First-principles data

compound  system  theory  remark  result
non-crystalline HfO2 with 6.7 surface OH groups per square nanometer  reaction O-[C3H9Si]* + GaCl3 → O-GaCl2* + [C3H9Si]Cl at a full inhibitor layer of (dimethylamino)trimethylsilane (bound by SiMe3(NMe2) + H* → SiC3H9* + C2H7N; 2.5 per nm²), A = 1.19 nm² per cell  r2SCAN+rVV10  one patch of a glass that a learned potential made  r‡(Si–Cl) for the reacting atoms 2.31 Å; r‡(Ga–O) for the reacting atoms 1.87 Å; r‡(Si–O) for the reacting atoms 2.28 Å; r‡(Ga–Cl) for the reacting atoms 2.57 Å
wz-CoO(0001) with 5.7 bridging OH nm⁻², as a model of the native oxide on cobalt  reaction O-[C3H9Si]* + HfCl4 → O-HfCl3* + [C3H9Si]Cl at a full inhibitor layer of (dimethylamino)trimethylsilane (bound by SiMe3(NMe2) + H* → SiC3H9* + C2H7N; 2.8 per nm²), A = 1.40 nm² per cell  r2SCAN+rVV10  -  r‡(Si–Cl) for the reacting atoms 3.02 Å; r‡(Hf–O) for the reacting atoms 1.92 Å; r‡(Si–O) for the reacting atoms 2.30 Å; r‡(Hf–Cl) for the reacting atoms 2.42 Å
amorphous WO3 with 4.1 OH per nm² (a model of tungsten's native oxide)  reaction O-[C5H13O2Si]* + MoO2Cl2 → O-MoO2Cl* + [C5H13O2Si]Cl at a full inhibitor layer of trimethoxy(propyl)silane (bound by Si(nPr)(OMe)3 + H* → SiC5H13O2* + CH4O; 2.0 per nm²), 1.46 nm² cell  r2SCAN+rVV10  an unconfirmed saddle; one patch of a glass that a learned potential made  r‡(Si–Cl) for the reacting atoms 3.13 Å; r‡(Mo–O) for the reacting atoms 2.67 Å; r‡(Si–O) for the reacting atoms 2.06 Å; r‡(Mo–Cl) for the reacting atoms 2.43 Å
clean W(110)  reaction Si2Cl6 → Si(SiCl3)Cl2* + Cl* at a full inhibitor layer of aniline (bound by aniline → C6H6N* + ½ H2; 2.7 per nm²), less one molecule per cell,, A = 1.48 nm² per cell  r2SCAN+rVV10  other bonds change too  r‡(Si–Cl) for the reacting atoms 2.65 Å; r‡(Si–W) for the reacting atoms 2.51 Å; r‡(Cl–W) for the reacting atoms 3.49 Å
non-crystalline TiO2 with 4.1 surface OH groups per square nanometer  reaction O-[C3H9Si]* + TiCl4 → O-TiCl3* + [C3H9Si]Cl at a full inhibitor layer of (dimethylamino)trimethylsilane (bound by SiMe3(NMe2) + H* → SiC3H9* + C2H7N; 3.4 per nm²), A = 1.46 nm² per cell  r2SCAN+rVV10  one patch of a glass that a learned potential made  r‡(Si–Cl) for the reacting atoms 2.39 Å; r‡(Ti–O) for the reacting atoms 1.89 Å; r‡(Si–O) for the reacting atoms 2.05 Å; r‡(Ti–Cl) for the reacting atoms 2.45 Å